DFT results

Zr2Ti5N7 (space group R-3m); r2SCAN; density of states within about 0.4 eV of the Fermi level 0.394 states/eV per atom
ZrCu<sub>4</sub>Al<sub>8</sub> (space group Immm); HSE06; density of states within about 0.4 eV of the Fermi level 0.275 states/eV per atom
SrMg<sub>6</sub>Zn<sub>4</sub> (space group P-6m2); HSEsol (remark: doubtful); density of states within about 0.4 eV of the Fermi level 0.307 states/eV per atom
Y<sub>5</sub>NiPb<sub>3</sub> (space group P6<sub>3</sub>/mcm), Y<sub>Ni</sub> (q = 0) center, 36-atom cell; HSE06; density of states within about 0.4 eV of the Fermi level 0.606 states/eV per atom
Ti3Se2 (space group I4/mmm), Te substituting for Se, 1 in 10; LDA; density of states within about 0.4 eV of the Fermi level 0.697 states/eV per atom
MnFe<sub>4</sub>Co<sub>2</sub>Ni (space group I4/mmm), Va<sub>Ni</sub> (q = 0) center, 32-atom cell; BEEF-vdW; density of states within about 0.4 eV of the Fermi level 0.918 states/eV per atom; spin polarisation near the Fermi level -25.68 %; net spin moment of the cell 68.92 μB; largest spin moment on one atom 2.729 μB
NbSn<sub>3</sub>S<sub>7</sub>Se (space group P3m1), Te<sub>Se</sub> center, 1 in 4; r2SCAN; density of states within about 0.4 eV of the Fermi level 0.193 states/eV per atom
Zr<sub>6</sub>C<sub>5</sub>O (space group C2/m); PBEsol; density of states within about 0.4 eV of the Fermi level 0.224 states/eV per atom; shear modulus (Hill average) 174.6 GPa; Young's modulus (Hill average) 419.3 GPa; Poisson's ratio (Hill average) 0.201; longitudinal speed of sound in a polycrystal 8.251 km/s; transverse speed of sound in a polycrystal 5.049 km/s